First-principles data

We ran r2SCAN on vanadium on the silicon site (site 4 of 4) in monoclinic SiO₂ (C2) (12.5% V substitution) and found that its total spin magnetic moment of the cell is 1 Bohr magnetons and its highest spin moment of any atom is 0.792 Bohr magnetons.

We ran LDA on the (001) surface of CrB4 (Pnnm) (4.2 Å film) and found that its work function Φ is 4.92 eV.

When tellurium on the bromine site (next to 1 Fe) in tetragonal Cs₃FeBr₅ (I4/mcm) (site fraction 1/20) is calculated with PBEsol, the total spin magnetic moment of the cell is 17 Bohr magnetons and the highest spin moment of any atom is 3.455 Bohr magnetons.

We ran HSE06 on monoclinic Sc₂InGa₂N₅ (001) (C2/m) (9.9-Å-thick slab) and found that its computed electronic band gap is 1.57 eV.